Simulation summary

Crystal	Symmetry	System	Method	Remark	Result
CH$_{3}$N$_{3}$O$_{2}$S	P-1, no. 2	+1% uniaxial strain along [001]	r2SCAN+D3(BJ)	-	mean electron mass 4.65 m_e
MoNi$_{9}$Bi$_{2}$	P4/mmm, no. 123	-	r2SCAN meta-GGA	-	volume 13.1 Å³/atom
Al2SiO5	Pnnm	+3.6% shear strain between [100] and [001]	r2SCAN meta-GGA	-	hole mass (harmonic mean over directions) 3.257 m_e; energy relative to the unstrained cell 3.663 meV/atom; shear stress 3.055 GPa
Pt$_{2}$B	Pnnm, no. 58	at 4 GPa	r2SCAN meta-GGA	-	lattice constant b 5.601 Å; lattice constant c 3.269 Å; density 17.18 g/cm³; mean distance to the nearest neighbour 2.149 Å
Cu$_{2}$CdGeTe$_{4}$	C2, no. 5	-	AM05	doubtful: it includes the strain energy of another functional's geometry	energy relative to the I-42m order 10.66 meV/atom
BiGa$_{2}$AlN$_{4}$	Aem2, no. 39	-	MACE-MPA-0 (machine-learned potential)	-	transverse speed of sound in a polycrystal 2.705 km/s; elastic Debye temperature 381.7 K
ordered ZnS$_{0.5}$Se$_{0.5}$	Cm, no. 8	Cm order with 61% unlike pairs	r2SCAN meta-GGA	-	energy of formation -0.91 eV/atom
MgCd$_{5}$S$_{3}$Te$_{3}$	P3m1, no. 156	-	DFT (PBEsol)	-	bulk modulus 47 GPa
tetragonal scheelite BiVO4	I41/a	+1.6% biaxial strain in the (001) plane, other dimensions held	DSH	-	theoretical band gap 4.15 eV
BaHfN$_{2}$O$_{8}$	P-3m1, no. 164	-	HSE06 hybrid DFT	doubtful: it includes the strain energy of another functional's geometry	energy of formation -1.36 eV/atom
Na$_{2}$LaSbSe$_{4}$	P2/m, no. 10	-	WC	-	mean electron mass 0.23 m_e
BaCoBi$_{2}$	Cmcm, no. 63	spins ferromagnetic	DFT (PBEsol)	-	volume 27.5 Å³/atom
3R-MoS2	R3m	+4.5% shear strain between [11-20] and [0001]	PET-OMat-S+D3(BJ) (machine-learned potential)	-	energy relative to the unstrained cell 1.467 meV/atom; shear stress 0.594 GPa
HfCu$_{5}$Au$_{4}$	C2/m, no. 12	-	SevenNet-0 (machine-learned potential)	-	shear modulus (Hill average) 25.80 GPa; Young's modulus (Hill average) 72.88 GPa; Poisson's ratio (Hill average) 0.412; longitudinal speed of sound in a polycrystal 3.534 km/s; transverse speed of sound in a polycrystal 1.365 km/s; elastic Debye temperature 185.2 K
LiO$_{2}$Br	P4$_{2}$/ncm, no. 138	-	SevenNet-l3i5+D3(BJ) (machine-learned potential)	-	energy of formation -0.85 eV/atom
C$_{22}$H$_{24}$Se$_{4}$	P-1, no. 2	on the lattice of C22H24S4	HSE06+D3(BJ)	doubtful	mean electron mass 5.99 m_e
YPdAu4	F-43m	-	SevenNet-l3i5 (machine-learned potential)	-	volume 19.8 Å³/atom
Cr2Mn	C2/m	-	SCAN+rVV10	-	density of states within about 0.2 eV of the Fermi level 1.078 states/eV per atom
Ru	Fm-3m, no. 225	-	MS2	-	density of states within about 0.2 eV of the Fermi level 1.026 states/eV per atom; mean Fermi velocity 6.986 10⁵ m/s
HgPbS	P3m1, no. 156	-	DFT-LDA	-	median energy of the optical transitions 2.566 eV
Ga3BN3P	Cm	at 3 GPa	DFT (PBEsol)	-	volume 11.5 Å³/atom
Na$_{2}$Pt$_{3}$O$_{4}$	Immm, no. 71	-	DFT-LDA	-	volume 12.1 Å³/atom
ordered In$_{0.4}$Al$_{0.6}$P$_{0.2}$As$_{0.8}$	Imm2, no. 44	+1% biaxial strain in the (001) plane	WC	-	energy relative to the unstrained cell 1.443 meV/atom; mean in-plane stress, positive in tension 0.919 GPa
Cu$_{2}$HgGeS$_{2}$Te$_{2}$	C2, no. 5	-	SevenNet-l3i5 (machine-learned potential)	-	energy of formation -0.19 eV/atom
Ni$_{2}$Ge	P4/nmm, no. 129	-	PET-OMat-S (machine-learned potential)	-	energy relative to the Pnma structure 34.52 meV/atom
WMn$_{2}$AlB$_{4}$	Pmmm, no. 47	-	DFT-LDA	-	density of states within about 0.2 eV of the Fermi level 0.522 states/eV per atom; spin polarisation near the Fermi level 24.47 %; largest spin moment on one atom 0.988 μB
L10 PtV	-	-	AM05	-	density of states within about 0.4 eV of the Fermi level 0.803 states/eV per atom
Hf$_{2}$Zr$_{2}$NbN$_{5}$	R-3m, no. 166	on the lattice of Hf2Ti2NbN5	optB86b-vdW	doubtful	density of states within about 0.2 eV of the Fermi level 0.345 states/eV per atom
ordered Mg$_{0.2}$Cd$_{0.8}$S$_{0.6}$Te$_{0.1}$Se$_{0.3}$	Pm, no. 6	at 2 GPa	r2SCAN meta-GGA	-	theoretical smallest direct gap 1.279 eV
Fe$_{4}$SnC$_{2}$Se	P-6m2, no. 187	on the lattice of V4SnC2Se	WC	-	net moment 0.70 μB/atom
Al$_{2}$SSe$_{2}$	Cc, no. 9	-	DFT (PBEsol)	-	density 3.429 g/cm³; mean distance to the nearest neighbour 2.286 Å; lattice constant a 11.51 Å; lattice constant b 6.581 Å; lattice constant c 7.297 Å; β of the conventional cell 121.2 °
SnHg$_{3}$S$_{4}$	P-43m, no. 215	-	r2SCAN meta-GGA	-	volume 27.8 Å³/atom